Calculations on the Ni-Zn compound NiZn4 [Im-3m] with DFT (PBEsol) yield a lowest ω_opt(Γ) (< 0 if imaginary) of -38.52 cm-1.

With DFT (PBE), we obtain for a freestanding sheet of tungsten sulfide WS2 (+1.6% in-plane biaxial strain) a lowest ω_opt(Γ) (< 0 if imaginary) of 282.4 cm-1.

Calculations on the scandium gallium nitride ScGaN2 [P-4m2] with PET-MAD-S 1.6 (machine-learned potential) yield a lowest ω_opt(Γ) (< 0 if imaginary) of 209.0 cm-1.

With DFT (PBE), we obtain for the tantalum niobium carbide Ta3NbC4 [Pm-3m] (+1.6% (001) biaxial strain) a lowest ω_opt(Γ) (< 0 if imaginary) of 135.4 cm-1.

With MACE-MPA-0 (machine-learned potential), we obtain for the copper zinc tin oxide Cu2ZnSnO4 [P-3m1] a lowest ω_opt(Γ) (< 0 if imaginary) of 41.15 cm-1.

With SevenNet-0 (machine-learned potential), we obtain for Zr10Al3P3 [P-62m] a lowest ω_opt(Γ) (< 0 if imaginary) of 60.47 cm-1.

With DFT (PBEsol), we obtain for defect chalcopyrite Ga2HgS4 (+0.5% (001) biaxial strain) a lowest ω_opt(Γ) (< 0 if imaginary) of 58.45 cm-1, a relative permittivity εr (electronic contribution, averaged over directions) of 6.898 and a mean long-wavelength refractive index of 2.626. Experimentally, unstrained Ga2HgS4 (I-4) has a refractive index of 2.38 (at 10400 nm, in the basal plane, 298 K).

Calculations on the potassium lead fluoride K2PbF4 [I4/mmm] with MACE-MPA-0 (machine-learned potential) yield a lowest ω_opt(Γ) (< 0 if imaginary) of -88.48 cm-1.

With DFT (r2SCAN), we obtain for MgGeN2 [R3m] a lowest ω_opt(Γ) (< 0 if imaginary) of 161.9 cm-1.

Calculations on the Fe-Co-Ni compound Fe2CoNi [I4/mmm] with EAM (force field) yield a lowest ω_opt(Γ) (< 0 if imaginary) of 182.3 cm-1.

With DFT (PBEsol), we obtain for Ca3SbN [Pm-3m] (under uniaxial strain of -2% in the [110] direction) a lowest ω_opt(Γ) (< 0 if imaginary) of 104.0 cm-1.

Calculations on the potassium thallium indium carbide KTlIn2C2 [P-6m2] with DFT (PBEsol) yield a lowest ω_opt(Γ) (< 0 if imaginary) of 33.27 cm-1.

Calculations on tetragonal InAgS2 with DFT (PBE) yield a lowest ω_opt(Γ) (< 0 if imaginary) of 34.70 cm-1.

Calculations on gamma-InSe [R3m] with r2SCAN+rVV10 yield a lowest ω_opt(Γ) (< 0 if imaginary) of 40.42 cm-1.

Calculations on the indium gallium aluminum phosphide InGa3AlP5 [R3m] (+1.5% (0001) biaxial strain) with DFT (r2SCAN) yield a lowest ω_opt(Γ) (< 0 if imaginary) of 50.40 cm-1, a relative permittivity εr (electronic contribution, averaged over directions) of 9.127 and a mean long-wavelength refractive index of 3.021.

With DFT (PBEsol), we obtain for tetragonal gamma-AlLiO2 (+1.6% (001) biaxial strain) a lowest ω_opt(Γ) (< 0 if imaginary) of 122.0 cm-1, a relative permittivity εr (electronic contribution, averaged over directions) of 2.771, a mean long-wavelength refractive index of 1.665 and a Δn (ne − no) of -0.023. Experimentally, unstrained AlLiO2 (γ, P41212) has a refractive index of 1.6014 (single crystal, at 633 nm, along c).